First-principles data

* tetragonal CuInGeSe4 in I-4: r2SCAN+rVV10 splitting of the top two valence bands 0.00 eV
* tetragonal Cs3YF6 in I4/mmm: r2SCAN meta-GGA splitting of the top two valence bands 0.00 eV
* orthorhombic K3HCl2 in Immm: r2SCAN+rVV10 splitting of the top two valence bands 2.21 eV
* trigonal Cs3RbK2Bi2 in P3m1: r2SCAN+rVV10 splitting of the top two valence bands 0.04 eV